DFT results

formula	case	functional	remark	lowest of the three N vibrational frequencies with host atoms fixed [cm-1]	frequency of the second-lowest of the three nitrogen vibrational modes with the host held fixed [cm-1]	highest of the three N vibrational frequencies with host atoms fixed [cm-1]
one additional N atom incorporated in an amorphous Ru70Ta30 matrix	in one cell, at the most stable site, with nearby atoms Ta 2.05, Ta 2.09, Ru 2.10, Ta 2.13, Ru 2.14 Å away	DFT-r2SCAN	a learned potential made the glass	382	538	630